According to vdW-DF2, tetragonal K₃CrO₈ (#121) has a largest local magnetic moment (spin contribution) of 1.112 μB.